First-principles data

Crystal, Space group, System, Functional, Remark, Result
α-Al₂O₃, R-3c, "Al-site Ta, uncharged, 2 unpaired e⁻", PBEsol (partly with r2SCAN force constants) + T-matrix, not checked against measurements; leaves out scattering by the defect's spin or reorientation; sensitive to a small gap between the defect's levels, "lowest resonance frequency in phonon scattering from the phase shifts, including broad resonances 3.4 THz"
the reaction Al(N(CH3)2)(acac)* → Al(N(CH3)2)* + acac* on Al/Ru-terminated RuAl(110), -, acac: acetylacetonate, r2SCAN+rVV10//rev-vdW-DF2, this method puts whole depositions too far uphill; the slab's lower magnetic state isn't used, energy of reaction with all species adsorbed separately 0.67 eV